Calculated properties

| Compound | Method | Remark | Length of the breaking Ti-Cl bond in the transition state [Å] | Rigid-slab imaginary frequency at the first-order saddle point, given as a positive number [1/cm] | net adsorbate charge at the transition state from Bader analysis [e] | ΔZPE‡ (forward) [eV] |
|---|---|---|---|---|---|---|
| reaction TiCpCl3* → TiCpCl2* + Cl* on Si/Ti-terminated C54-TiSi2(131) (axes a < b < c) | rev-vdW-DF2 | the barrier may be too low, as DFT didn't follow the whole path; it probably has a faster way to split | 2.79 | 30 | -0.79 | 0.00 |